{"compound": "SiC (silicon carbide)", "space_group": "P63mc", "system": "As substituting for Si at the C-core basal-plane 90° Shockley partial, 4H polytype, Burgers vector 1/3⟨1-100⟩, line along ⟨11-20⟩, glide plane (0001), core structure: glide set, with the single-period reconstruction, one defect per 12.3 Å of line", "method": "r2SCAN", "remark": "this method missed its lab check in Si; the clean core has a lower form, which was corrected for", "Eb to the dislocation (q = +1, Eb > 0 attractive) [eV]": 0.26}
{"compound": "bare monoclinic WO3 (001) slab", "system": "band of the Mo-O stretch of O bonded to Mo (one mode per cell) at the reacting site after the step MoO2Cl2 → MoO2Cl* + Cl*, 1.1 nm² supercell", "method": "r²SCAN+rVV10", "remark": "not checked against measurements; the product may have lower forms", "IIR per cell (E ⊥ surface) [km/mol]": 2.0}
{"compound": "H-covered Rh(100) at a coverage of 20.9 H atoms/nm², starting from the clean surface", "system": "removal of one surface atom as Rh(g), surface unit cell of 1.15 nm²", "method": "r²SCAN+rVV10", "remark": "not checked against measurements; an upper bound; r2SCAN+rVV10's magnetism here may be an artefact", "lowest removal energy found among the sites, with any ligands supplied by the surface [eV]": 7.56}
{"compound": "m-hafnium oxide", "system": "H_i-Nb_Hf complex, net magnetization 0 μB (q = +2), 1 μB (q = +1), metastable geometry for q = +1", "method": "r2SCAN", "remark": "the pair isn't bound at some charges; such values missed their lab check", "emission bandwidth at 0 K for electron capture by a center of charge +2 [eV]": 0.53}
{"compound": "a-SiO_x with x = 1.75 (simulation cell: Si40O70)", "system": "reaction Si-O + HBr → Si-Br + H-O of one molecule with one Si-O bond, a single typical 1.63 Å bond between the attacked Si (bound to 4 O) and the leaving O (bound to 2 Si, bond angle 137°)", "method": "rev-vdW-DF2 on r²SCAN+rVV10 geometries", "remark": "the same calculation in r2SCAN+rVV10 missed its lab check on reaction energies; the glass is a bond-switching model", "reaction energy relative to the gas-phase molecule and the pristine glass (negative = exothermic) [eV]": 1.30}
{"compound": "gallium zinc oxide (amorphous, 2 Ga per 1 Zn)", "system": "O atom (neighbours Ga at 1.80 Å (which has 4 O), Zn at 2.03 Å (4 O), Zn at 2.06 Å (5 O), Zn at 2.14 Å (4 O)), sample 2, generated by quenching, no defect introduced, smeared by 1 eV, energy axis anchored to the peak position measured for ZnO", "method": "r²SCAN with half a core hole", "remark": "not checked against measurements; a learned potential made the glass", "maximum cross-section σ_max of the 1st of 2 O K-edge absorption peaks [Mb]": 1.14, "O K-edge absorption cross section at the 2nd of 2 peaks [Mb]": 1.20}
{"compound": "elementary step CH3CH2OH(ad) → CH3CH2O(ad) + H(ad) on acac-modified Ru(0001) (ligand density 2.5 nm⁻²)", "system": "1.59 nm² cell, acac: acetylacetonate", "method": "optB88-vdW//rev-vdW-DF2", "remark": "not checked against measurements; an adsorbed state may be short-lived", "reaction energy at infinite separation of the adsorbed species [eV]": -0.38}
{"compound": "Mg on C(111) diamond fully capped with H (one per top C atom), single-adatom limit", "method": "HSE06//r²SCAN+rVV10", "remark": "the same calculation in r2SCAN+rVV10 missed its lab check on barriers; a barrier under about 0.01 eV isn't resolved", "activation energy for adatom hopping along the easiest direction [eV]": 0.003}
{"compound": "zinc-blende GaP", "space_group": "F-43m", "system": "Hg on Ga's site, in its lowest form at each charge", "method": "DD-r²SCAN", "remark": "not checked against measurements", "V_rel (q = 0) [Å^3]": 8.4, "dE_f/dε for biaxial strain in the (001) plane, tension positive, q = 0 [meV/%]": -54, "minimum ∂E_form/∂ε over orientations, uniaxial tension along [110] with lateral relaxation, charge state 0 [meV/%]": -50, "maximum ∂E_form/∂ε over orientations, uniaxial tension along [110] with lateral relaxation, charge state 0 [meV/%]": -3}
{"compound": "reaction AlH(CH3)2* → AlH(CH3)* + CH3* on Al-terminated RuAl(100) precovered with 1.9 chd per nm²", "system": "1.61 nm² cell, chd: 1,3-cyclohexadiene", "method": "rev-vdW-DF2", "remark": "this method missed its lab check on clean surfaces' barriers", "activation energy (Ea) relative to the adsorbed reactant state [eV]": 1.00, "reverse activation energy relative to the separately adsorbed products [eV]": 0.57, "apparent activation barrier, referenced to the gas-phase reactant [eV]": -1.06}
{"compound": "WCl* → W* + Cl* elementary step on the (112) facet of tetragonal WSi2 (Si termination, 12.1 Si/nm² precoverage)", "system": "1.24 nm² surface supercell", "method": "RPBE//rev-vdW-DF2", "remark": "the surface itself rearranges; the layer rearranges into a higher form than its reference, and a lower one may exist", "reverse activation energy relative to the separately adsorbed products [eV]": 0.75}
{"compound": "Au (gold)", "space_group": "Fm-3m", "system": "F interstitial at the (111) intrinsic stacking fault, most favorable bulk site taken as the zero of energy", "method": "PBEsol on rescaled r²SCAN geometries (VASP)", "remark": "not checked against measurements", "site energy at 0.0 Å from the fault center with 6 Au neighbors [eV]": 0.002}